First-principles data

crystal & space group & case & functional & remark & surface formation energy [J/m2] \\
\hline
LiNaTe(010) surface & Pnma & 11.4 Å thin film & DFT-PBEsol & - & 0.44 \\
In₅Sn(101̄0) surface & R32 & 4.9 Å thin film & HSEsol & doubtful: it includes the strain energy of another functional's geometry & 0.47 \\
Ta3Mo & Immm & (010) surface, 6.9 Å film & PET-OMat-S (machine-learned potential) & - & 2.47 \\
Al₃Hf₂Ti(101̄0) surface & P6₃/mmc & 4.6 Å thin film & r2SCAN+SOC & doubtful: it includes the strain energy of another functional's geometry & 1.79 \\
Mo₃Nb₂W₄(101̄0) surface & P3̄m1 & 7.8 Å thin film & PET-OMAD-S (machine-learned potential) & - & 3.29 \\
HgSe₂Zn(110) surface & I4̄2d & 4.2 Å thin film & MACE-MPA-0 (machine-learned potential) & - & 0.16 \\
AlGa₂Pd₂(101̄0) surface & P3̄m1 & 11.0 Å thin film & DFT (r2SCAN) & - & 1.57 \\
Ta4SiSe8 & F-43m & (001) surface, 15.5 Å film & r2SCAN+SOC & - & 0.25 \\